{"formula": "(111)-oriented fluorite-type PtSn2 surface", "sg": "Fm-3m", "case": "14.9 Å thick", "xc": "DFT-PBE", "remark": "doubtful: it includes the strain energy of another functional's geometry", "surface energy per unit area [J/m²]": 0.45}
{"formula": "(100)-oriented ordered Ba0.5Ca0.5ZrO3 surface", "sg": "Imm2", "case": "11.7 Å thick", "xc": "DFT-PBEsol", "surface energy per unit area [J/m²]": 1.09}
{"formula": "(010)-oriented ordered W0.5Mo0.5Ge0.5Si1.5 surface", "sg": "Amm2", "case": "9.1 Å thick", "xc": "DFT-PBEsol", "surface energy per unit area [J/m²]": 2.33}
{"formula": "(111)-oriented cuprite Cu2O surface", "case": "9.8 Å thick", "xc": "DFT-PBEsol", "surface energy per unit area [J/m²]": 0.91}
{"formula": "(010)-oriented TaPO surface", "sg": "P2_1/c", "case": "5.7 Å thick", "xc": "DFT-r2SCAN", "remark": "doubtful: it includes the strain energy of another functional's geometry", "surface energy per unit area [J/m²]": 1.17}
{"formula": "AlBN2", "sg": "P3m1", "case": "(11-20) surface, 8.6 Å film", "xc": "DFT (LDA)", "remark": "doubtful: it includes the strain energy of another functional's geometry", "surface energy per unit area [J/m²]": 1.23}
{"formula": "rock-salt ZrC", "sg": "Fm-3m", "case": "(001) surface, 9.4 Å film", "experiment": "ZrC (Fm-3m): mean surface energy 0.9 J/m²", "xc": "DFT-r2SCAN", "remark": "doubtful: it includes the strain energy of another functional's geometry", "surface energy per unit area [J/m²]": 1.75}
{"formula": "(100)-oriented CuAlH4 surface", "sg": "Cmmm", "case": "11.8 Å thick", "xc": "DFT-PBE", "surface energy per unit area [J/m²]": 0.87}
{"formula": "alpha-quartz SiO2", "sg": "P3221", "case": "(0001) surface, 16.3 Å film", "experiment": "SiO2 (quartz, P3121): mean surface energy 0.78 J/m² (powder)", "xc": "PBE+D3(BJ)", "remark": "doubtful: it includes the strain energy of another functional's geometry", "surface energy per unit area [J/m²]": 2.42}
{"formula": "ε-FeSi", "sg": "P213", "case": "(001) surface, 11.1 Å film", "xc": "r²SCAN+rVV10", "remark": "doubtful", "surface energy per unit area [J/m²]": 3.03}
{"formula": "(110)-oriented ordered Sc0.6In0.4N surface", "sg": "I4/mmm", "case": "6.8 Å thick", "xc": "DFT-PBEsol", "surface energy per unit area [J/m²]": 1.10}
{"formula": "(010)-oriented VMnAlB2 surface", "sg": "Amm2", "case": "5.8 Å thick", "xc": "SevenNet-0 (machine-learned potential)", "surface energy per unit area [J/m²]": 2.70}
{"formula": "(001)-oriented PaC2 surface", "sg": "I4/mmm", "case": "6.1 Å thick", "xc": "DFT-PBEsol", "surface energy per unit area [J/m²]": 1.82}
{"formula": "(11-20)-oriented AuCuSn2 surface", "sg": "P-3m1", "case": "6.5 Å thick", "xc": "PET-MAD-S 1.6 (machine-learned potential)", "surface energy per unit area [J/m²]": 0.83}
{"formula": "(0001)-oriented β-Si3N4 surface", "case": "7.3 Å thick", "experiment": "Si3N4 (phase not stated): mean surface energy 1.8 J/m² (clean powder surface)", "xc": "DFT (LDA)", "remark": "doubtful: it includes the strain energy of another functional's geometry", "surface energy per unit area [J/m²]": 3.11}
{"formula": "(11-20)-oriented ordered Ga0.5Al0.5As0.5Sb0.5 surface", "sg": "P3m1", "case": "4.1 Å thick", "xc": "PET-OMat-S (machine-learned potential)", "surface energy per unit area [J/m²]": 0.42}